Calculated properties

LAK on r2SCAN geometries run on amorphous InGaZnO4 of low density (4.75 g/cm³), Zn atom (bonded to 3 O and 1 H; to 4 O without the defect; 1.97 Å from the defect) at an O vacancy holding one H (charge +1; as H on metal; the missing O was bonded to 1 In and 3 Zn; nearest metals Zn at 1.9 Å, In at 1.9 Å, Zn at 2.0 Å, Zn at 3.1 Å and Zn at 3.2 Å) (remark: such values missed their lab check; a learned potential made the glass) finished: quadrupole coupling C_Q of ⁶⁷Zn = -34.1 MHz